First-principles data

Task: estimate the HSE result for TaAgCo4 in F-43m (remark: doubtful).
Answer: E_f 0.01 eV per atom

Q: What does MS-B86bl give for LiYAuGa in F-43m?
A: The E_f is -0.69 eV per atom.

Q: What does HSE give for Hf2WIn in P4/mmm?
A: The E_f is -0.16 eV per atom.

Task: estimate the optB86b-vdW result for Zn3STe2 in Cc (remark: doubtful: it includes the strain energy of another functional's geometry).
Answer: E_f -0.55 eV per atom

Q: What does optB88-vdW give for Sc2Ni2Sn in Immm (remark: doubtful: it includes the strain energy of another functional's geometry)?
A: The E_f is -0.61 eV per atom.

Q: What does OFR2 give for Ba2SrTi3O9 in P3m1?
A: The E_f is -3.29 eV per atom.

Q: What does HSE give for CdPb3Sn2S6 in Pm?
A: The E_f is -0.51 eV per atom.

Q: What does LDA give for W6GeSi2 in P-62m?
A: The E_f is 0.04 eV per atom.